Crystal  Symmetry  Functional  Remark  Formation energy [eV/atom]  experiment
Ti2AgNiAl2  P-6m2  DFT-HSE06  doubtful: it includes the strain energy of another functional's geometry  -0.28  -
BaCO3  Imm2, #44  AM05  doubtful: it includes the strain energy of another functional's geometry  -2.24  BaCO3 (Pnma): formation enthalpy = -1216 kJ/mol (298 K)
Fe4AlGa3Ge4  I4mm  DFT-PBEsol  -  -0.23  -
BaAgGa3  I4mm, #107  DFT-HSE06  doubtful: it includes the strain energy of another functional's geometry  -0.37  -
Pd2In2Sn  P-3m1  DFT-HSE06  doubtful: it includes the strain energy of another functional's geometry  -0.59  -
CsMgSb  P4/nmm, #129  SCAN  doubtful: it includes the strain energy of another functional's geometry  -0.68  -
Ta2RuRh  Fm-3m, #225  DFT (LDA)  -  -0.22  -
Zn2GeSiBiSb3  P1, #1  DFT-HSE06  -  0.00  -
WTaN2  P3m1, #156  PET-MAD-S 1.6 (machine-learned potential)  -  -0.51  -
Zr2GaN  R-3m, #166  r²SCAN+D3(BJ)-ATM  -  -1.27  -
Hf2RuRh  Fm-3m, #225  DFT-r2SCAN  -  -0.85  -
HfCo2ZnGe2  P-3m1, #164  DFT-r2SCAN  -  -0.25  -
Hf4PtCu  P4/mmm, #123  vdW-DF-cx  -  -0.46  -
antiperovskite Ca3AuN  -  DFT-PBEsol  -  -0.78  -
NbSnO4  P213  r²SCAN+rVV10  -  -2.10  -
HfTiZnCu  P4mm  MS2  doubtful: it includes the strain energy of another functional's geometry  -0.16  -
1T-SnSe2  P-3m1  rVV10  doubtful: it relaxed to a cell whose proportions differ from the given one's by over 8%  -0.30  formation enthalpy = -121.34 kJ/mol
CaTlSbBr5Cl  P1  DFT-PBEsol  -  -1.31  -
Ba2Ga3Al  Cm  PBEsol+D3(BJ)  doubtful: it includes the strain energy of another functional's geometry  -0.45  -
VIrPd  P63/mmc  DFT-HSE06  -  -0.24  -
HfZr3STe7  P3m1  DFT (LDA)  -  -0.97  -
OsBi2  Pnnm, #58  LAK  -  0.51  -
Ag2SnTe3  Cmc2_1, #36  PET-OMat-S (machine-learned potential)  -  -0.15  -
Ge2Si7C  R3m, #160  DFT-PBEsol  -  0.21  -
Zr2Pd2LiAg  Amm2  MACE-MPA-0 (machine-learned potential)  -  -0.40  -
TaFeIr2  I-4m2, #119  MS-B86bl  not the ground state  -0.39  -
ZnWN2  P63/mmc  RPA@r²SCAN  -  -0.37  -
MnFeAgAl3  I4/mmm  N12  -  -0.28  -
KRbCdFCl3  Imm2  DFT-PBEsol  -  -1.87  -
RuMo3CN  Imm2  DFT-PBEsol  -  -0.11  -
Ag2HgSiTe4  I-42m, #121  BLYP  doubtful: it includes the strain energy of another functional's geometry  -0.10  -
LiMg3Zn6Al2  R3m, #160  DFT-r2SCAN  -  -0.13  -